Simulation summary

With DFT-PBE, we obtain for the CaCd₂As₂(112̄0) surface in P3̄m1 (slab thickness = 6.7 Å) a nearest-neighbor distance averaged over all atoms of 2.768 Å, a distance between the top and bottom atomic planes of the slab of 4.860 Å and a shortest interatomic distance of 2.713 Å.

With PBE+D3(BJ), we obtain for a 2D sheet of WMoS₃Se in Cm (number of layers: 1) a nearest-neighbor distance averaged over all atoms of 2.423 Å, a thickness d from the bottommost to the topmost atom of 3.299 Å, a unit cell dimension a of 3.189 Å and a lattice constant b of 5.515 Å.

With DFT-PBEsol, we obtain for the ZnSiSb₂(112̄0) surface in R3m (slab thickness = 8.5 Å) a nearest-neighbor distance averaged over all atoms of 2.553 Å, a distance between the top and bottom atomic planes of the slab of 7.531 Å and a shortest interatomic distance of 2.482 Å.

Calculations on the TiTaNbC₃(010) surface in Imm2 (slab thickness = 8.8 Å) with DFT-PBEsol yield a nearest-neighbor distance averaged over all atoms of 2.116 Å, a distance between the top and bottom atomic planes of the slab of 6.697 Å and a shortest interatomic distance of 2.032 Å.

With DFT-PBE, we obtain for the Li₂TaNbO₆(112̄0) surface in R3̄ (slab thickness = 10.4 Å) (remark: doubtful: the cells may differ in a second way, such as a distortion that only some of them made, so their differences needn't come from the stated change) a nearest-neighbor distance averaged over all atoms of 1.899 Å and a shortest interatomic distance of 1.773 Å.

With DFT-PBEsol, we obtain for the (010) surface of Na2MnCl4 in Pbam (5.9 Å film) a nearest-neighbor distance averaged over all atoms of 2.525 Å, a distance between the top and bottom atomic planes of the slab of 4.360 Å and a shortest interatomic distance of 2.420 Å.

With DFT-PBEsol, we obtain for the chalcopyrite copper gallium selenide(110) surface in I4̄2d (slab thickness = 7.9 Å) a nearest-neighbor distance averaged over all atoms of 2.361 Å, a distance between the top and bottom atomic planes of the slab of 6.670 Å and a shortest interatomic distance of 2.309 Å.

Calculations on the (001) surface of HfTiSi4 in P2/c (8.4 Å film) with DFT-PBEsol yield a nearest-neighbor distance averaged over all atoms of 2.514 Å, a distance between the top and bottom atomic planes of the slab of 7.702 Å and a shortest interatomic distance of 2.451 Å.

With DFT-PBEsol, we obtain for the Cd₃ZnSSe₃(010) surface in Cm (slab thickness = 8.3 Å) a nearest-neighbor distance averaged over all atoms of 2.458 Å, a distance between the top and bottom atomic planes of the slab of 7.120 Å and a shortest interatomic distance of 2.288 Å.

With DFT-PBE, we obtain for the La₃Y(0001) surface in P6₃/mmc (slab thickness = 9.0 Å) a nearest-neighbor distance averaged over all atoms of 3.648 Å, a distance between the top and bottom atomic planes of the slab of 5.926 Å and a shortest interatomic distance of 3.645 Å.

Calculations on a (0001) film of TaGe2 (about 9 Å thick, with Al for the outermost Ge) with DFT-PBEsol yield a nearest-neighbor distance averaged over all atoms of 2.636 Å, a thickness d from the bottommost to the topmost atom of 7.026 Å and a nearest-neighbor distance between a substituted site and the rest of the film of 2.726 Å.

Calculations on the (100) surface of tetragonal CsO2 in I4/mmm (8.9 Å film) with DFT-PBE yield a nearest-neighbor distance averaged over all atoms of 1.897 Å, a distance between the top and bottom atomic planes of the slab of 6.428 Å and a shortest interatomic distance of 1.317 Å.